Within DFT (PBE), Co₃NiSi₈ [No. 221] is found to have a volume of 12.9 Å³ per atom. Within DFT (PBE), ScGaO₃ [No. 194] is found to have a theoretical smallest direct gap of 3.054 eV.